Simulation summary

compound & symmetry & system & theory & remark & result \\
\hline
BaTiO3 & Amm2 & (100) surface, ending in half a plane of BaO over TiO2, from the bulk band edges & r2SCAN & - & ionization potential 4.1 eV \\
(001) AlInZnO4 surface & #63 & outermost layer a half-occupied layer of In, subsurface O, from the bulk band edges & HSE06 & - & conduction band minimum below the vacuum level 3.4 eV \\
Ta3In2Cl9 & #12 & O_Cl center, 4g site at (0, 0.27, 0), under growth conditions most favorable to the defect & r²SCAN+rVV10 with HSE06 band edges & - & formation energy for EF in the middle of the band gap 0.31 eV \\
beta-gallium sesquioxide & - & In_Ga-Be_Ga & PBE0 & - & binding energy Eb (Be_Ga^{•} + In_Ga^{×} -> (Be_Ga-In_Ga)^{•}, positive means attraction) 0.05 eV; binding energy Eb (Be_Ga^{×} + In_Ga^{×} -> (Be_Ga-In_Ga)^{×}, positive means attraction) 0.04 eV; binding energy Eb (Be_Ga′ + In_Ga^{×} -> (Be_Ga-In_Ga)′, positive means attraction) 0.08 eV \\
La4N2Se3 & C2/c & interstitial La, in the growth that favours it most & r²SCAN+rVV10 with HSE06 band edges & further charges may be stable & formation energy for EF in the middle of the band gap 0.87 eV \\
Ba3V2O8 & R-3m & W on V's site & r²SCAN with HSE06 band edges & - & charge-state transition level (+1/0) referenced to the VBM 4.32 eV; charge-state transition level (+1/0) under the CBM 1.06 eV \\
ordered Mg0.75Zn0.25O & #123 & Li_Zn center & DD-RSH-CAM & further charges may be stable & charge-state transition level (+1/-1) referenced to the VBM 0.78 eV; charge-state transition level (+1/-1) under the CBM 5.71 eV \\
AlLiK2P2 & #72 & Ba_K center, growth conditions giving the lowest defect formation energy & r²SCAN with HSE06 band edges & further charges may be stable & formation energy for EF in the middle of the band gap 0.31 eV \\
(100) ordered CdTe0.75Se0.25 surface & #25 & outermost layer Cd2Te2, subsurface Cd2TeSe and, on the other side, outermost layer Cd2TeSe, subsurface Cd2Te2 & r²SCAN+rVV10 & - & average surface formation energy 0.38 J/m2; average of the principal surface stresses (mean of both faces, tension positive) 0.3 N/m \\
CoMgBO4 & #62 & F_O center, Wyckoff position 8d at (0.15, 0.54, 0.28) & HSE06 & - & charge-state transition level (+1/0) referenced to the VBM 2.60 eV; charge-state transition level (+1/0) under the CBM 1.80 eV \\
Bi2P4O13 & C2/c & La on Bi's site & r²SCAN with HSE06 band edges & further charges may be stable & zero-phonon line for electron capture in charge state +1 5.25 eV; Franck-Condon shift dFC for capture of an electron by a center of charge +1 1.44 eV; average vibrational quantum for electron capture by a centre of charge +1 72 meV; lower bound on the HR factor for electron capture at charge +1 20.0; classical electron capture barrier for charge state +1 2.50 eV; PL band maximum ħω_max for radiative capture of a CBM electron in charge state +1 3.80 eV \\
ZnSr2O3 & #62 & V_Sr center, 4c site (0.22, 0.25, 0.95) & HSE06 & - & charge-state transition level (+2/+1) referenced to the VBM 0.18 eV; charge-state transition level (+2/+1) under the CBM 4.12 eV \\